We ran PBEsol on MnCoFe6Ni16 in Cmmm and found that its energy of mixing from MnFe3Ni8 and CoFe3Ni8 in the Fmmm structure is -0.107 meV/atom, its Poisson's ratio (Hill average) is 0.289, its longitudinal speed of sound in a polycrystal is 6.308 km/s, its transverse speed of sound in a polycrystal is 3.436 km/s and its elastic Debye temperature is 518.2 K.